PBEsol+DMFT gives cobalt metaborate (CoB2O4) (#15) (remark: not the ground state) a maximum long-time d-shell magnetic moment in the paramagnetic phase of 2.887 μB and a maximum instantaneous local moment of a d shell of 2.907 μB.
SOGGA11 predicts that Ge substituting for N (Ge_N) in cadmium carbodiimide (CdCN2) (#166) (doped with 6.25% germanium) (remark: doubtful) has a net spin magnetisation per cell of 0.375 μB and a largest local spin magnetic moment μ_spin of 0.080 μB.
r2SCAN predicts that a neutral Cu vacancy defect (Vac_Cu) (next to 10 Cu and 2 Si) in pentacopper silicide (Cu5Si) (#189) (calculated in a cell of 36 atoms) has a mean outward relaxation of the nearest neighbours around the defect of -0.029 Å and a greatest distance moved by any host atom of 0.114 Å.
PBEsol predicts that SrSnSeTe (#25) has a calculated widest DOS gap near the Fermi level E_F of 0.395 eV and a calculated energy gap between occupied and unoccupied states of 0.395 eV.
PBEsol+U gives a (001) film of Tm (about 8 Å thick, with La for the outermost Tm) a workfunction of 2.95 eV.
HSE06 predicts that a neutral Al-on-Nb antisite defect (Al_Nb) in NbWAlC (#164) (32 atoms per supercell, pure elements as reference) (remark: doubtful: it includes the strain energy of another functional's geometry) has an energy of formation of 1.79 eV.
HSE06 gives the (010) surface plane of Rb2AgTaS4 (#70) (t_film = 6.8 Å) an electron affinity (EA) of 2.05 eV.
r²SCAN+D3(BJ)-ATM predicts that rhombohedral tetraaluminium tricarbide has a calculated widest DOS gap near the Fermi level E_F of 1.703 eV and a calculated energy gap between occupied and unoccupied states of 1.703 eV. When Al4C3 (R-3m) is measured, the band gap is 3.0 eV (approximate value).